{"compound": "LiNiN", "space_group": "Pmc21", "method": "r2SCAN shifted to the HSE06 gap", "refractive index at 589 nm (along a)": 6.48, "refractive index at 589 nm (along b)": 2.95, "refractive index at 589 nm (along c)": 2.93}
{"compound": "HfZr3Ni2", "space_group": "Fmm2", "method": "DFT-r2SCAN", "field gradient Vzz (Hf) [×10²¹ V/m²]": -14.4, "field gradient's asymmetry (Hf)": 0.23, "quadrupole coupling size (Hf) [MHz]": 1176, "highest NQR line (Hf) [MHz]": 251, "field gradient Vzz (Ni) [×10²¹ V/m²]": -1.33, "field gradient's asymmetry (Ni)": 0.89}
{"compound": "PtAuF6", "space_group": "P-1", "method": "DFT-r2SCAN", "largest spin moment within a sphere [μB]": 0.56}
{"compound": "SrTh(CN2)3", "space_group": "R3", "method": "DFT-r2SCAN", "volume [Å³ per atom]": 18.9}